RbBi2 (Fd-3m), Cs substituting for Rb, 1 in 8 | revPBE+D3(BJ) (remark: doubtful) | mean density of states in a window of roughly ±0.4 eV centred on EF 0.428 states/eV per atom
tetragonal Pb3ZrTi2O9 (P4mm, No. 99), Au on the Pb site (site 3 of 3), 1 out of 6 | PBE | cell spin magnetic moment 1 Bohr magnetons | maximum atom-resolved spin moment 0.433 Bohr magnetons
orthorhombic HfTiGe2Si2 (F222, No. 22), (1 1 0) surface, film thickness 8.6 Å | PBEsol | mean density of states in a window of roughly ±0.2 eV centred on EF 0.611 states/eV per atom
CdBiO2Cl, neutral vacancy on the Cd sublattice in a sheet, calculated in a cell of 20 atoms | PBE0@PBE | ionization potential 8.09 eV
CrSiTeS2, two-dimensional structure | LDA (remark: not the ground state) | electron affinity (EA) 4.78 eV
wurtzite SiC, (11-20) surface, film thickness: 7.7 Å, termination: H | PBEsol | electron affinity (EA) 2.26 eV
hexagonal AuScO2 (P63/mmc, No. 194) | PBEsol | lattice constant a 3.213 Å | unit-cell edge length c 12.13 Å | ρ 8.391 g/cm3 | avg. NN distance rNN 2.053 Å | closest atom–atom distance 2.036 Å
tetragonal Sr2MgWO6 (I4/m, No. 87), neutral vacancy on the Mg sublattice, calculated in a cell of 40 atoms | LAK | cell spin magnetic moment 2 Bohr magnetons | maximum atom-resolved spin moment 0.186 Bohr magnetons
alpha-LiAlO2, Pb on the Al site, in-plane biaxial strain of -0.75%, (0001) orientation (pseudocubic {111}), 1-in-7 substitution | PBEsol+D3(BJ) | cell spin magnetic moment 0.986 Bohr magnetons | maximum atom-resolved spin moment 0.243 Bohr magnetons
tetragonal LiSc2Ga2 (P4/mbm, No. 127), (1 0 0) surface, film thickness 10.3 Å | PBE | avg. NN distance rNN 2.721 Å | separation of the film's two opposite outermost atomic planes 8.969 Å | closest atom–atom distance 2.658 Å
tetragonal ThCr2Si2 (I4/mmm, No. 139), neutral native Cr interstitial, relative to the pure elements, supercell of 25 atoms | SevenNet-0 (machine-learned potential) | ΔEf 1.85 eV
orthorhombic Mg2ZnO3 (Cmc21, No. 36) | PBE | ρ 3.665 g/cm3 | avg. NN distance rNN 1.988 Å | lattice constant a 9.881 Å | cell parameter along the b axis 5.703 Å | unit-cell edge length c 5.210 Å | mean Zn–neighbor distance (4 nearest neighbors) 2.013 Å
monoclinic InAlB2Sb4 (Cm, No. 8), (0 1 0) surface, film thickness 8.1 Å | PBEsol | ionization potential 4.69 eV
orthorhombic ThSb2 (Cmme, No. 67), neutral vacancy on the Th sublattice, in-plane strain: +1.5% biaxial, plane: (110), cell size: 24 atoms, μ_Sb at the Sb-rich limit | PET-MAD-S 1.6 (machine-learned potential) | ΔEf 2.31 eV
chalcopyrite CuGaSe2 (I-42d), (110) surface, 7.9 Å film | LDA | electron affinity (EA) 4.08 eV; vs measured: CuGaSe2 (I-42d): electron affinity 4 eV
tetragonal NbW2CrP2 (P4mm, No. 99), (1 1 0) surface, film thickness 4.5 Å | PBE (remark: doubtful) | E_vac − EF 4.60 eV
hexagonal TaPbS2 (P63/mmc, No. 194), neutral vacancy on the S sublattice, calculated in a cell of 32 atoms | PBEsol (remark: doubtful) | mean density of states in a window of roughly ±0.4 eV centred on EF 0.342 states/eV per atom
dyscrasite (Ag3Sb) (Pmm2, No. 25), Mg on the Ag site (site 3 of 3), 1 out of 24 | PBEsol | mean density of states in a window of roughly ±0.4 eV centred on EF 0.273 states/eV per atom
B2 CrFe | PET-OMat-S (machine-learned potential) | mixing energy relative to Cr and Fe in the Im-3m structure 158.4 meV atom⁻¹
Ru2CoPtAl4 (P4/mmm) | PBEsol | lowest Γ-point phonon frequency excluding acoustic modes (imaginary reported as negative) 84.98 cm⁻¹
hexagonal GeSi3 (P-6m2, No. 187), As on the Si site (next to 1 Ge and 3 Si), 1 out of 24 | PET-OMat-S (machine-learned potential) | energy of substitution 0.29 eV
orthorhombic NiAl3 (Cmmm, No. 65) | AM05 | mean density of states in a window of roughly ±0.4 eV centred on EF 0.426 states/eV per atom
R-Nb2O5 (C2/m, No. 12), (1 1 0) surface, film thickness 7.3 Å | r2SCAN | calculated band gap 3.12 eV; vs measured: bulk Nb2O5 (phase not stated): band gap 3.49 eV
monoclinic KLaPdO3 (C2/m, No. 12) | PBE | E_f -2.00 eV per atom